* VPt₃/4H-SiC(0001) interface: r2SCAN meta-GGA interface energy 0.71 J/m²
* tetragonal CdSnP₂(110)/cubic GaAs(110) interface: HSE06 hybrid DFT (remark: not checked against measurements) valence offset (film less substrate) -0.31 eV, conduction offset (film less substrate) -0.45 eV
* monoclinic NbAs₂(001)/trigonal MgBe₂N₂(10-11) Schottky contact: r²SCAN+rVV10 with HSE06 band edges (remark: this method failed a lab check: a barrier's change between two metals on one substrate) electron barrier 3.38 eV, hole barrier 2.05 eV
* hcp Er(0001)/orthorhombic Si₂CN₄(100) interface: r²SCAN+rVV10 (remark: this method failed a lab check: work of separation) work of separation 2.31 J/m²
* film of largely disordered Lu₃Al on ZrO₂, with 7 O/nm² at the interface: r2SCAN meta-GGA (remark: a learned potential made the glass) work function of the parted electrode 3.285 eV
* Fe(110) on top of Al₂O₃(100) (β-gallia structure): r²SCAN+rVV10 with HSE06 band edges electron barrier 2.34 eV
* Zr₂Cu/Ge(001) interface: r2SCAN meta-GGA interface energy -0.93 J/m²
* film of crystalline Rh₃Mo on Al₂O₃: r2SCAN meta-GGA (remark: a learned potential made the glass; this method failed its lab check) effective work function 4.950 eV
* cubic CdSe(110)/zinc-blende AlSb(110) interface: HSE06 hybrid DFT (remark: this method missed its lab check) conduction offset (film less substrate) -1.40 eV
* trigonal Ni₂In₃(0001)/orthorhombic MoO₃(100) interface: r²SCAN+rVV10 (remark: this method failed a lab check: work of separation) work of separation 1.04 J/m²
* orthorhombic TiGe₂(111)/wurtz-stannite Cu₂MgSiS₄(010) interface: r²SCAN+rVV10 shortest distance across 2.34 Å, interface dipole -0.36 eV
* monoclinic V₂O₅(001)/monoclinic HgCdO₂(100) interface: r²SCAN+rVV10 work of separation 0.55 J/m², shortest distance across 2.41 Å, interface dipole 1.45 eV
* tetragonal Fe₂B(001)/cubic RuGe(100) interface: r²SCAN+rVV10 (remark: this method failed a lab check: work of separation) work of separation 3.90 J/m²
* TiRh₃/Ge(110) interface: r2SCAN meta-GGA interface energy 0.10 J/m²
* Zn substituting for Ga at the Pd(001)/GaN(0001) interface, 2D concentration of 1.42×10¹⁴ atoms per cm²: HSE06 hybrid DFT (remark: a coarse k-mesh; a lone dopant may differ; an idealized interface; the same calculation in r2SCAN failed its lab check on Si and Ge) shift of the electron barrier (doped less clean) 0.12 eV
* fcc Ag(100)/orthorhombic Cu₃Sn(001) interface: r²SCAN+rVV10 work of separation 1.82 J/m², shortest distance across 2.55 Å, contact potential -0.31 eV